Computed values

Mg4PtSi2 in R-3m, Zn substituting for Pt, 1 in 4 by MS-B86bl → electronic DOS in a window of about ±0.4 eV centered on the Fermi energy 0.299 states/eV per atom
Pd4Cu3As in I4/mmm, neutral Pd-on-Cu antisite (next to 1 As, 5 Cu and 8 Pd), 32-atom cell by LDA → electronic DOS in a window of about ±0.4 eV centered on the Fermi energy 0.415 states/eV per atom
Ba3TaSn2O9 in P2/m, monoclinic, neutral V_{Ba} center (site 1 of 2), supercell of 30 atoms by optB88-vdW → electronic DOS in a window of about ±0.4 eV centered on the Fermi energy 0.006 states/eV per atom
Cu5AlZnGa in Fmm2 by PBEsol → electronic DOS in a window of about ±0.4 eV centered on the Fermi energy 0.223 states/eV per atom
niobium mononitride in P-62m, hexagonal by r2SCAN → electronic DOS in a window of about ±0.4 eV centered on the Fermi energy 0.141 states/eV per atom
Mg8Au3Sn2 in Cmmm by r²SCAN+D3(BJ) → electronic DOS in a window of about ±0.4 eV centered on the Fermi energy 0.285 states/eV per atom
Zr2TiGa2 in C2/m, monoclinic by PBEsol → electronic DOS in a window of about ±0.4 eV centered on the Fermi energy 0.942 states/eV per atom
PtInF6 in P-1, triclinic, neutral Li_{i} center, supercell of 32 atoms by r2SCAN → electronic DOS in a window of about ±0.4 eV centered on the Fermi energy 0.324 states/eV per atom
Pd9PtAl4 in P1, triclinic, dopant pair: middle by r2SCAN → electronic DOS in a window of about ±0.4 eV centered on the Fermi energy 0.343 states/eV per atom
Sr3CuSn3 in P-1, triclinic, Ba_{Sr} center (14-fold site), 1/12 substitution by HISS → electronic DOS in a window of about ±0.4 eV centered on the Fermi energy 0.244 states/eV per atom
La4GeP2Se in P2/m, neutral La interstitial, 32-atom cell by LDA → electronic DOS in a window of about ±0.4 eV centered on the Fermi energy 0.323 states/eV per atom
LaNi4Zn8 in C2/m, monoclinic, Cu_{Zn} center (10-fold site), 1/16 substitution by PBEsol → electronic DOS in a window of about ±0.4 eV centered on the Fermi energy 0.547 states/eV per atom